DFT results

TASK run on Li₂CN₂ (space group #139) finished: calculated excess of the least direct gap over the band gap in TASK = 0.02 eV
TASK run on Ag₃IrC₆N₆ (space group #229) finished: calculated excess of the least direct gap over the band gap in TASK = 0.04 eV
TASK run on AgCN (space group #160) finished: calculated excess of the least direct gap over the band gap in TASK = 0.58 eV